Simulation summary

| Crystal | Space group | Case | Theory | Result |
|---|---|---|---|---|
| Tl2CdSiS4 | I-42m, #121 | at the lattice parameters of Tl2CdGeS4 | WC | directionally averaged hole effective mass (harmonic mean) 0.812 m₀ |
| ordered Mg0.5Cd0.5S0.75Se0.25 | R3m, #160 | - | HSE06 | strong-absorption onset (α = 10 μm⁻¹) 4.106 eV; 589 nm reflectivity 14.73 %; n(589 nm) 2.246; extinction coefficient k at 589 nm 0.000; n(193 nm) 2.778; extinction coefficient k at 193 nm 1.339 |
| CaPdS2O | Cmcm, #63 | - | r²SCAN | crystal density 4.301 g/cm^3; average nearest-neighbour interatomic distance 2.196 Å; a-axis length 4.928 Å; lattice parameter b 11.96 Å; lattice parameter c 5.939 Å; mean distance between the calcium site and the 2 closest atoms 2.500 Å |
| BiF3 | P63/mmc, #194 | P = 2.5 GPa | HSE06 | calculated electronic band gap 6.9 eV |